Crystal; Symmetry; Case; Theory; Remark; Result
reactant complex of the gas-phase ligand exchange SiH3N(CH3)2 + Zn(C2H5)2 → SiH2(CH2CH3)(N(CH3)2) + ZnH(C2H5); -; multiplicity = 1; ωB97X-D3(BJ); -; "entropy change from the isolated reactants at 298 K and 1 bar -176.1 J/(mol K); bond length d_N–Zn of the additional bond between the two reacting species 2.34 angstrom; bond order (Mayer) of the additional N···Zn bonding interaction between the reactants 0.16; net charge of the first reactant fragment from Hirshfeld population analysis 0.13 e"
bare AlN(10-10); -; C atom (bonded to H and 2 O, and to N of the surface) of intact adsorbed HCOOH, coverage 1.08 per nm²; PBEsol ΔSCF on r2SCAN+rVV10 geometries; "not checked against measurements; at best metastable, as a reacted form is lower"; C 1s binding energy shift vs. gaseous HCOOH (reference C bonded to H and 2 O) -2.99 eV
baddeleyite-type hafnium oxide; -; vacant Hf site, charge -3, spin 1/2, about C1 symmetry, nucleus: Hf with 7 O at 2.06 to 2.22 Å, 3.17 Å from the atom with the most spin; PBEsol on HSE06 geometries; "this charge is never the stable one; the isotropic part lacks core polarization"; "isotropic hyperfine coupling constant of ¹⁷⁷Hf -4.16 MHz; dipolar ¹⁷⁷Hf hyperfine coupling constant T (A∥ = a_iso + 2T) -0.14 MHz"
amorphous Ga2O3; -; O atom (bonded to 3 Ga at 1.85 to 2.01 Å) (the lower in coupling of 2 such), melt-quench model no. 4, without defects; LAK on r2SCAN geometries; "such values missed their lab check; a learned potential made the glass"; NQCC C_Q for ¹⁷O -2.93 MHz
dissociation of NiF2 into NiF and F in the gas phase; -; -; B2GP-PLYP-D3(BJ)//ωB97X-D3(BJ); not checked against measurements; bond dissociation energy (BDE) at 0 K 4.69 eV
a-In–Ga–Zn–O with cation ratio In:Ga:Zn = 1:1:4; -; "Zn atom (neighbours O at 1.95, 1.96 and 1.97 Å; nearest metal Zn at 2.84 Å; 2.08 Å from the defect) with the most spin in its sphere at an O vacancy (charge +1; the missing O was bonded to 4 Zn; nearest metals Zn at 1.9 Å, Zn at 2.1 Å, Zn at 2.3 Å, Zn at 3.1 Å and In at 3.5 Å)"; LAK on r2SCAN geometries; "not checked against measurements; a learned potential made the glass; the isotropic part lacks core polarization; this form is never the stable one in HSE06"; "⁶⁷Zn isotropic hyperfine parameter A_iso 237 MHz; ⁶⁷Zn HFC tensor principal value of least magnitude 227 MHz; ⁶⁷Zn hyperfine tensor eigenvalue of second-largest magnitude 227 MHz; ⁶⁷Zn hyperfine tensor eigenvalue of greatest magnitude 257 MHz"
a-In–Ga–Zn–O with cation ratio In:Ga:Zn = 1:2:1; -; "Ga atom (with a share of the trapped electrons; neighbours O at 1.90, 1.96 and 2.08 Å; nearest metal Zn at 2.38 Å; 4.02 Å from the defect) at an O vacancy holding one H (charge -1; as H on metal; the missing O was bonded to 1 In, 2 Ga and 1 Zn; nearest metals Zn at 1.8 Å, In at 2.2 Å, Ga at 2.4 Å, Ga at 3.1 Å and Zn at 3.4 Å)"; LAK ΔSCF on r2SCAN geometries; "not checked against measurements; a learned potential made the glass; it may ionize in a larger cell; metals trap two of the electrons, and in HSE06 such forms are almost never as stable as charge +1; without the cell's charged background, about 0.2 eV higher per unit of positive charge"; core-electron binding energy shift ΔCEBE of Ga 2p from the Ga mean in the defect-free film -0.58 eV
Si-terminated bare CoSi2(111) surface (outermost trilayer Si-Co-Si); -; "surface Co atom (bonded to 7 Si, and to Si of the adsorbate; 0.5 Å below the adsorbate-free surface's top heavy atom) beside intact adsorbed SiCl2, coverage = 0.91/nm2"; r2SCAN+rVV10; -; "d_min(Co–Si) 2.25 angstrom; maximum bond distance r_max(Co–Si) 2.45 angstrom; Co–Si bond length to the adsorbate 2.19 angstrom"
a-In–Ga–Zn–O with cation ratio In:Ga:Zn = 4:2:3; -; O atom (bonded to 2 In and 2 Zn at 1.92 to 2.35 Å), melt-quench model no. 4, without defects; r2SCAN with semicore states; "such values missed their lab check; a learned potential made the glass"; NQCC C_Q for ¹⁷O 4.51 MHz
Al vacancy on Al/Cu-terminated θ-CuAl2(101); -; lowest-energy displacement pattern found for the top atoms in the termination's own unit cell; RPBE; "the same calculation in r2SCAN missed its lab check on pure metals' adatoms; its lowest form is Al vacancy plus Al on Cu's site plus Cu on Al's site; this form of the face wouldn't be stable in equilibrium; the path runs obliquely to this direction"; "activation energy for migration along [-1-11] 0.58 eV; diffusion barrier along [-1-11] measured from the lowest-energy metastable state on the pathway 0.47 eV; activation energy for migration across [-1-11] 0.58 eV; migration energy barrier E_m across [-1-11] with respect to the path's lowest metastable configuration 0.47 eV"
one N atom replacing one O atom in amorphous Ga-Zn oxide (Ga:Zn atomic ratio 1:5); -; O site, originally CN = 3 with r(O–Zn) = 1.88, 1.90 Å and r(O–Ga) = 1.98 Å; r²SCAN; "a learned potential made the glass; not checked against measurements, and a related check on crystals missed; the RPA puts such levels lower in energy; one site in one model; includes a lasting rearrangement of the glass"; charge-state transition level (+/-) under the CBM 0.40 eV
an isolated pair of neutral H and Co atoms; -; lowest electronic state found, relative to the separate atoms; scalar-relativistic MP2; not checked against measurements; "energy relative to the separated atoms at R = 0.25 Å 395.1 eV; energy relative to the separated atoms at R = 0.3 Å 256.8 eV; energy relative to the separated atoms at R = 0.35 Å 171.5 eV; energy relative to the separated atoms at R = 0.4 Å 117.3 eV; energy relative to the separated atoms at R = 0.45 Å 82.15 eV; energy relative to the separated atoms at R = 0.5 Å 58.66 eV"
gaseous B(CF3); -; name: (trifluoromethyl)boron; ωB97M-V//ωB97X-D3(BJ); -; "vertical ionisation energy (VIE) 10.41 eV; IP_ad 10.17 eV"
C2H4 on clean NiAl(110); -; undissociated, 1.08 molecules/nm²; rev-vdW-DF2; -; d_min(C_ads-Ni_surf) 2.10 angstrom
a-In–Ga–Zn–O with cation ratio In:Ga:Zn = 3:1:2; -; In atom (bonded to 5 O at 2.01 to 2.22 Å), melt-quench model no. 2, without defects; r2SCAN with semicore states; "such values missed their lab check, which had only other elements; a learned potential made the glass"; QCC C_Q for In-115 -276 MHz
amorphous SiO2 with 4.1 Si-CH3 groups/nm²; -; "N atom (in a molecule with no bond to the surface; bonded to H, C and N; donating an H bond to O) of intact adsorbed 1,2,4-triazole, coverage = 0.69/nm2"; HSE06 ΔSCF on r2SCAN+rVV10 geometries; "its lab check passed, but had no case like this; one small patch, and a learned potential made the glass"; N 1s XPS binding energy referred to the vacuum level of the surface before adsorption and calibrated to a single measured peak 405.77 eV
Ag(111) + 4.6 I/nm² (adsorbed on the bare surface); -; 0.86 nm² surface cell; r2SCAN+rVV10; -; "mean Bader atomic charge q_B of added fcc-site I bonded to 3 neighboring Ag -0.30 e; d_avg(I–Ag) for fcc-hollow I adatoms each bound to 3 Ag 2.879 angstrom"
interstitial-type H defect near the boundary of non-crystalline Hf0.5Zr0.5O2 on non-crystalline SiO2; -; within amorphous Hf0.5Zr0.5O2, 0.1 Å off interface 1, attached to 1 O in charge state q = +1, to 1 Hf in charge state q = -1; TASK; "one site in one model; shallow levels aren't counted; includes a wider rearrangement of the stack; its depth differs with its charge"; "lowest-formation-energy charge state with the Fermi level at the valence band edge of amorphous Hf0.5Zr0.5O2 1 e; most stable charge state when E_F lies at the CBM of a-Hf0.5Zr0.5O2 -1 e"
dissociation of gaseous CF3OCH3 into CF3O and CH3; -; parent molecule: methyl trifluoromethyl ether; CCSD(T)//ωB97X-D3(BJ); not checked against measurements; bond dissociation energy (BDE) at 0 K 4.12 eV
NiAs-type IrSn; P63/mmc; -; r2SCAN + Boltzmann transport; this method missed its lab check; "electron-phonon resistivity at 295 K along [100] 7.83 uOhm cm; c-axis phonon-limited resistivity at 295 K 17.2 uOhm cm; direction-averaged phonon-limited resistivity at 295 K 9.56 uOhm cm"
InGaZnO4 in a low-density amorphous state at 5.53 g/cm³; -; "In atom (neighbours O at 2.11, 2.16, 2.18, 2.20, 2.26 and 2.31 Å; nearest metal Ga at 3.18 Å), melt-quench model no. 3, without defects"; r²SCAN; "not checked against measurements; a learned potential made the glass"; initial-state In 1s binding energy relative to the average for indium in the defect-free film 0.03 eV
transition state of the gas-phase ligand exchange Ir(acac)(CO)2 + BH3 → IrH(CO)2 + BH2OC(CH3)(CHC(CH3)(O)); -; "singlet path, step 1 of 2; acac: acetylacetonate"; ωB97X-D3(BJ); -; "d(B–O) for the bond formed by the reaction 1.63 angstrom; Mayer bond order of the B–O bond formed in the reaction 0.53"
the reaction 1/2 [RhCl(CO)2]2(g) → Rh(s) + 1/2 Cl2(g) + 2 CO(g); -; -; ωB97M-V with measured sublimation enthalpies; this method missed its lab check; enthalpy change of the reaction at 298 K 1.49 eV
interstitial C at the asymmetric 40.5° grain boundary (5 -14 3)/(-5 -13 6) (Σ23) in bcc Mo; -; site ranked 61 of 82 from the most stable by a learned potential, 0.66 solute atoms per nm²; LAK + Landauer transport; the same calculation in r2SCAN missed its lab check on pure metals' clean boundaries; "impurity-induced excess boundary resistance (resistance × area) 0.054 fΩ m²; area-specific resistance 1.03 fΩ m²; mean reflection coefficient for electrons arriving from the (5 -14 3) grain 55.1 %; mean reflection coefficient for electrons arriving from the (-5 -13 6) grain 54.3 %; area-normalised Landauer conductance, G/A 0.5313 ×10¹⁵ S/m²"
gaseous TiCl3I; -; name: trichloroiodotitanium; binary-encounter-Bethe (BEB) theory on Hartree-Fock orbitals with an ωB97M-V threshold; "not checked against measurements; Hartree-Fock's electronic state may differ from DFT's"; "maximum total electron-impact ionization cross section 16.6 Å²; electron energy at the ionization cross section maximum 68 eV"
1T-nickel ditelluride; -; at the r2SCAN equilibrium geometry; PBEsol + Boltzmann transport with a constant mean free path; "the same calculation in r2SCAN missed its lab check; without dispersion, so weakly bound layers or chains may lie too far apart; a component's sign depends on the scattering that is assumed"; "ordinary low-field Hall coefficient R_H for B ∥ a at 295 K (negative for electrons) -1.72 ×10⁻¹⁰ m³/C; R_H (ordinary, B → 0, B ∥ c, T = 295 K, negative if electron-like) -1.00 ×10⁻¹⁰ m³/C; 295 K ordinary Hall coeff. (low field, avg. over directions, − for electrons, + for holes) -1.48 ×10⁻¹⁰ m³/C"
an interstitial H2 molecule in amorphous In-Ga-Zn oxide (In:Ga:Zn = 3:2:1); -; -; HISS; "a learned potential made the glass; not checked against measurements"; "scatter (one standard deviation) among sites beside voids of the lowest single-step reaction barrier from H2 to one H on a metal atom and an OH group in charge state 0 0.18 eV; standard deviation σ over sites neighbouring voids of the smallest energy barrier for H2 to reach another site in one jump in the 0 charge state 0.46 eV"
orthorhombic C4NiSc3; Immm; r2SCAN-relaxed structure, a < b < c; HSE06 + Boltzmann transport with a constant mean free path; "the same calculation in r2SCAN missed its lab check; the mean Hall coefficient's sign depends on the scattering that is assumed; so anisotropic that a polycrystal's value can lie far from the mean"; "ordinary low-field Hall coefficient R_H for B ∥ a at 295 K (negative for electrons) 24.2 ×10⁻¹⁰ m³/C; normal Hall coefficient at 295 K (low field along b, negative for n-type conduction) 2.01 ×10⁻¹⁰ m³/C; R_H (ordinary, B → 0, B ∥ c, T = 295 K, negative if electron-like) 3.88 ×10⁻¹⁰ m³/C; 295 K ordinary Hall coeff. (low field, avg. over directions, − for electrons, + for holes) 10.0 ×10⁻¹⁰ m³/C"
wurtzite-phase ZnO(0001), hydroxylated at 5.6 bridging OH per nm², with a subsequently adsorbed load of 5.5 HF per nm²; -; reaction HF(g) → HF(surface, split or whole), 1.08 nm² surface cell; RPBE//r2SCAN+rVV10; "not checked against measurements; a rebuilt layer, which a real surface needn't reach; the polar slab has an unscreened field"; "ΔE_r averaged over coverage from 0 to this value -1.15 eV; ΔE_r averaged over the coverage interval starting at 3.7 nm⁻² and ending at this coverage -1.03 eV"
gas-phase ion-pair formation e⁻ + RuCpH(CO) → RuCpH⁻ + CO⁺ + e⁻; -; -; ωB97M-V//ωB97X-D3(BJ); "not checked against measurements; a ground state's spin is unsure"; 0 K thermochemical threshold energy 15.63 eV
the reaction Al(MeCp)(CH3)2* → Al(CH3)2* + (MeCp)* on Al/Sc-terminated Al3Sc(111); -; -; rev-vdW-DF2; this method missed its lab check; "intrinsic activation energy of the surface step, from the adsorbed reactant 0.08 eV; transition-state energy referenced to the vapor-phase reactant -1.46 eV"
RuCp2 adsorbed on Ru(0001) precovered with 5.0 O per nm²; -; surface cell area 1.59 nm²; RPBE//rev-vdW-DF2; the same calculation in rev-vdW-DF2 missed its lab check on clean surfaces; "energy of adsorption (negative = exothermic) 0.41 eV; ΔΔE_ads vs. clean surface (positive = weaker binding) -0.09 eV"